DFT results

3C-SiC (F-43m), W on C's site, charge +4, W relaxed off the site, like an interstitial beside a vacancy / GGA-PBEsol / interatomic distance from W to each of its 3 nearest C among the neighbours of W and of its original site: 2.06 Å / W–C stretching force constant for the 3 nearest C atoms among the neighbors of W and of its initial site: 13.6 eV/Å² / interatomic distance from W to each of its 3 nearest Si among the neighbours of W and of its original site: 2.33 Å / W–Si stretching force constant for the 3 nearest Si atoms among the neighbors of W and of its initial site: 16.8 eV/Å² / d(W–Si) for the 4th closest Si atom among the neighbours of W and of its initial site: 3.37 Å / radial force constant for the 4th shortest W–Si contact (counting Si atoms neighbouring W or its unrelaxed site): -1.8 eV/Å²